Simulation summary

According to DFT (PBEsol), Cs₂N₂S (R-3m) (remark: doubtful) has a mean electronic relative permittivity of 5.908 and a long-wavelength refractive index (mean over directions) of 2.431.

According to r²SCAN+D4, HgP₂ (Pna2₁) has a mean electronic relative permittivity of 11.65 and a long-wavelength refractive index (mean over directions) of 3.414.

At the DFT (PBEsol) level, Cd2Zn2S3Se (Cmm2) (+3.6% uniaxial strain along [010]) (remark: doubtful) shows a mean electronic relative permittivity of 6.682 and a long-wavelength refractive index (mean over directions) of 2.585.

At the r2SCAN meta-GGA level, AuS₂Sb (P-1) shows a mean electronic relative permittivity of 7.713 and a long-wavelength refractive index (mean over directions) of 2.777.

At the DFT (PBEsol) level, Na₂O₃Zr (Cmmm) shows a mean electronic relative permittivity of 3.789 and a long-wavelength refractive index (mean over directions) of 1.946. Experiment gives Na2O3Zr (C2/c) a refractive index of 1.72 (at 589 nm, least principal value).

According to DFT (PBEsol), Al2Ga3Sb2As3 (Cm) (remark: doubtful) has a mean electronic relative permittivity of 13.57 and a long-wavelength refractive index (mean over directions) of 3.684.

At the r2SCAN meta-GGA level, Ga₃O₆Sc (R-3) shows a mean electronic relative permittivity of 4.213, a long-wavelength refractive index (mean over directions) of 2.053 and a birefringence (extraordinary less ordinary index) of -0.028.

According to DFT (PBEsol), AgS₂Sb (Pnma) (remark: doubtful) has a mean electronic relative permittivity of 12.11 and a long-wavelength refractive index (mean over directions) of 3.480.